DFT results

| Crystal | System | Method | Remark | Isotropic ⁷³Ge hyperfine constant [MHz] | ⁷³Ge anisotropic hf coupling A_aniso (A∥ = A_iso + 2A_aniso) [MHz] |
|---|---|---|---|---|---|
| α-germanium | substitutional silicon dopant neighboring a substitutional nitrogen dopant, at the measured lattice, charge 0, spin 1/2, about Cs symmetry, nucleus: Ge with 4 Ge at 2.45 Å, 6.16 Å from the atom with the most spin | DD-PBE0 on HSE06 geometries | the isotropic part lacks core polarization | -10.4 | -1.02 |
| tetragonal germanium dioxide | vacancy on the germanium sublattice neighboring substitutional silicon on the germanium site, charge -3, spin 1/2, about C1 symmetry, nucleus: Ge with 6 O at 1.77 to 1.95 Å, 3.55 Å from the atom with the most spin | HSE | the isotropic part lacks core polarization | 0.61 | -0.06 |